- Ni on a Si site at the Si-terminated NiSi<sub>2</sub>(111)/N-terminated TiN(111) coincidence interface, antisite on the most open Si site, 0.88 nm² per antisite atom, 7:12 surface-cell match, 10.9° rotation, TiN strain -2.8% and -2.8%: r²SCAN (remark: not checked against measurements; an idealized interface, with no sites tried inside the TiN) segregation energy relative to a substitutional site in bulk NiSi<sub>2</sub> (negative = favorable segregation) 1.52 eV
- Co on a Ni site at the Σ5 (310)[001] symmetric tilt grain boundary of CaF2-type NiSi<sub>2</sub>, solute on the Ni site 0.9 Å away from the interface plane, boundary area of 0.92 nm² per solute atom: r²SCAN (remark: not checked against measurements) segregation energy relative to a substitutional site in bulk NiSi<sub>2</sub> (negative = favorable segregation) 0.39 eV